DFT results

P replacing O in MgHOF (Pnma, no. 62) (1 in every 8 substituted) was studied in DD-RSH-CAM, where its calculated largest energy gap near the Fermi level equals 4.310 eV, its calculated highest occupied to lowest unoccupied eigenvalue gap equals 4.310 eV, its net μ_spin per cell equals 1 μB and its maximum atom-resolved spin moment equals 0.392 μB.